[Ti(CH3O3S)(OH)3(H2O)2] dissolved in water, distorted octahedral, singlet, ligand bound by 1 sulfuryl O; ligand, in any protonation state: methanesulfonate | B3LYP-D4/C-PCM with no outer waters | bond length from Ti to the ligand's sulfuryl O 2.106 Å | smallest Ti–O bond length to a hydroxido ligand 1.816 Å | Ti–OH bond length (max) 1.837 Å | min. Ti–water bond length 2.211 Å | longest Ti–OH2 bond length 2.227 Å
(111)-oriented SrTiO3/BaTiO3 perovskite superlattice, repeat unit of 1 + 3 cation layers, cell fully relaxed in R3m, pseudocubic a, b, c from shortest to longest | r²SCAN+rVV10 (remark: not checked against measurements) | lattice constant a 3.978 Å | lattice constant b 3.978 Å | lattice parameter c 3.978 Å | V_f.u. 62.95 Å^3 | average bond angle at anions shared by neighboring octahedra 173.1 degrees | maximum deviation of the cell angles from 90° 0.1 degrees
alpha-Al2O3 in R-3c, Ca on Al's site, net spin 2 μB at charge +1 and 1 μB at charge 0 | HSE06 hybrid DFT | (+/0) CTL above the VBM 0.65 eV | (+/0) CTL below the CBM 7.46 eV
IrAl in Pm-3m, interstitial Cl, most stable site, Cl next to 2 Al and 2 Ir, Cl taken from Cl2 gas | r²SCAN+rVV10 on rescaled r²SCAN geometries (remark: not checked against measurements; the real crystal is probably full of vacancies, unlike this ideal one; the small cell strains the interstitial, raising its energy) | heat of solution without zero-point correction 8.42 eV | solution energy E_sol with r²SCAN ZPE 8.48 eV